First-principles data

According to DFT-PBEsol, ordered Cs0.5Rb0.5F2 in Cmmm, orthorhombic has a calculated VBM–CBM gap of 0.00 eV. At the DFT-HSE06 level, a (010)-oriented surface of Fe2O7P2 in P21/c, monoclinic (4.9-Å-thick slab) shows a calculated VBM–CBM gap of 3.94 eV. According to DFT-PBEsol, the (001) surface of Zr3Zn2O in P4132 (3.6 Å film) has a calculated VBM–CBM gap of 0.00 eV. According to DFT-r2SCAN, a (100)-oriented surface of ordered Si0.5Sn0.5 in Pmna, orthorhombic (6.3 Å film with H-terminated surfaces) has a calculated VBM–CBM gap of 1.30 eV. At the HSEsol+SOC level, a (010)-oriented surface of Cs2PdTe2 in Immm, orthorhombic (8.2-Å-thick slab) shows a calculated VBM–CBM gap of 1.55 eV. At the DFT-HSE06 level, a (100)-oriented surface of Al7Ca3Cu2 in C2/m, monoclinic (13.5-Å-thick slab) shows a calculated VBM–CBM gap of 0.00 eV. According to DFT-r2SCAN, a (100)-oriented surface of Ni3Rh in I4/mmm, tetragonal (3.5-Å-thick slab) has a calculated VBM–CBM gap of 0.00 eV. At the DFT-HSE06 level, Al3AsGaN3 in P3m1, trigonal shows a calculated VBM–CBM gap of 0.00 eV. At the DFT-HSE06 level, a sheet of In3GaTeSe3 shows a calculated VBM–CBM gap of 2.12 eV. According to GAM, As2Bi2PSc5 in Imm2, orthorhombic has a calculated VBM–CBM gap of 0.00 eV. At the DFT-r2SCAN level, a slab cut parallel to the (100) plane of AgCaCuSi2 (with a thickness of about 8 Å) shows a calculated VBM–CBM gap of 0.00 eV. According to DFT-HSE06, a (110) film of Sc4PdIn3 (about 9 Å thick (on the ordered crystal's own axes), with Ga for the outermost In) has a calculated VBM–CBM gap of 0.00 eV. At the DFT-HSE06 level, a (101)-oriented surface of Fe4GaTi5 in P4/mmm, tetragonal (11.5-Å-thick slab) shows a calculated VBM–CBM gap of 0.00 eV. According to HSE06@PBE, a (11-20)-oriented surface of ClHLi2 in R-3m, rhombohedral (8.3-Å-thick slab) has a calculated VBM–CBM gap of 4.58 eV. According to sX-LDA, a (001)-oriented surface of PPtS in P213, cubic (11.6-Å-thick slab) has a calculated VBM–CBM gap of 0.24 eV. According to DFT-PBEsol, the (10-10) surface of MnNi3Ga2 in P-3m1 (10.5 Å film) has a calculated VBM–CBM gap of 0.00 eV. According to DFT-HSE06, a (11-20)-oriented surface of Pd4Sc2YZn in R-3m, rhombohedral (6.8-Å-thick slab) has a calculated VBM–CBM gap of 0.00 eV. At the DFT-HSE06 level, the (001) surface of MgRhIn2 in Cmcm (4.2 Å film) shows a calculated VBM–CBM gap of 0.00 eV. At the DFT (LDA) level, the (001) surface of GaAl2PAs2 in Immm (5.7 Å film) shows a calculated VBM–CBM gap of 0.00 eV. According to TM, a (001) film of MoNiB2 (about 13 Å thick (on the ordered crystal's own axes)) has a calculated VBM–CBM gap of 0.00 eV. According to DFT-r2SCAN, a (110)-oriented surface of ordered Zr0.6Ti0.4N in I4/mmm, tetragonal (8.9-Å-thick slab) has a calculated VBM–CBM gap of 0.00 eV. At the DFT-HSE06 level, FeGaMn2 in Fm-3m, cubic shows a calculated VBM–CBM gap of 0.00 eV. According to HSE12s, a (100)-oriented surface of Au2PdSn in I-4m2, tetragonal (8.2-Å-thick slab) has a calculated VBM–CBM gap of 0.00 eV. According to DFT-HSE06, the (110) surface of ScMnRh2 in Fm-3m (6.5 Å film) has a calculated VBM–CBM gap of 0.00 eV. According to DFT-HSE06, a (100)-oriented surface of AlAs3B2 in I-4m2, tetragonal (5.3-Å-thick slab) has a calculated VBM–CBM gap of 0.00 eV. According to DFT-r2SCAN, a (101)-oriented surface of CuRh5 in P4/mmm, tetragonal (5.2-Å-thick slab) has a calculated VBM–CBM gap of 0.00 eV. According to HISS, InAlSe2 in P-1 has a calculated VBM–CBM gap of 1.00 eV. At the DFT-HSE06 level, N2OZr6 in Pnnm, orthorhombic shows a calculated VBM–CBM gap of 0.00 eV. According to HSEsol, a (001)-oriented surface of InNZr2 in Cmcm, orthorhombic (4.6-Å-thick slab) has a calculated VBM–CBM gap of 0.00 eV. At the DFT (LDA) level, a sheet of NbVS5 in P21/m (2 layers) shows a calculated VBM–CBM gap of 0.00 eV. At the DFT-r2SCAN level, a (110)-oriented surface of IrNi5Zn4 in P4/mmm, tetragonal (7.4-Å-thick slab) shows a calculated VBM–CBM gap of 0.00 eV. According to vdW-DF-C09, a (100)-oriented surface of IrLaOSb in P4/nmm, tetragonal (8.4-Å-thick slab) has a calculated VBM–CBM gap of 0.00 eV.